Computed values

crystal, symmetry, case, theory, mean nearest-neighbour (NN) distance of selenium for a coordination number of 2 [angstrom], mean nearest-neighbour (NN) distance of tellurium for a coordination number of 2 [angstrom]
monoclinic Au1 Cs2 Cu1 Se1 Te1, Cm, superlattice with a 1 + 1 repeat, HSE06 hybrid DFT, 2.375, 2.537